Computed values

Crystal; Case; Functional; Remark; Y 3d5/2 core-level shift with respect to the substrate line [eV]
pristine bixbyite-type Y2O3(111); "surface Y atom (bonded to 5 O, and to Cl of the adsorbate; 1.1 Å below the adsorbate-free surface's top heavy atom; Y-O 2.17 to 2.31 Å, Y-adsorbate Cl 2.74 Å; one of 4 alike) beside reacted HfCl4 (split into Cl3Hf (on O and Y) and Cl (on Y)), adsorbed at an areal density of 0.52/nm²"; PBEsol ΔSCF on r2SCAN+rVV10 geometries; "its lab check passed, but had no case like this; other products may be lower; less sure for a transition metal in a compound"; 0.07